Computed values

## AuAg3O6 (P1)
HSE results
mass density: 7.965 g/cm³
⟨dNN⟩: 1.962 Å
cell length a: 3.843 Å
lattice constant b: 5.544 Å
c lattice constant: 6.670 Å
avg. distance from Ag to its 4 NNs: 2.006 Å

## W6Si3CN2 (P2)
r²SCAN results
mass density: 13.13 g/cm³
⟨dNN⟩: 2.269 Å
cell length a: 4.108 Å
lattice constant b: 6.146 Å
c lattice constant: 6.340 Å
angle β between the conventional lattice vectors a and c: 104.3 °

## SnTiSr2O6 (Fm-3m)
HSE results
mass density: 5.772 g/cm³
⟨dNN⟩: 2.127 Å
cell length a: 7.957 Å
avg. distance from Ti to its 6 NNs: 1.943 Å
avg. distance from Sn to its 6 NNs: 2.035 Å

## PbCdAsSb (Cc)
r²SCAN results
mass density: 6.461 g/cm³
⟨dNN⟩: 2.720 Å
cell length a: 9.101 Å
lattice constant b: 9.103 Å
c lattice constant: 7.823 Å
angle β between the conventional lattice vectors a and c: 125.0 °